Calculated properties

## MgHfRhIr [F-43m]
r2SCAN results
interband ε2 at 3 eV: 8.3
interband ε2 at 5 eV: 12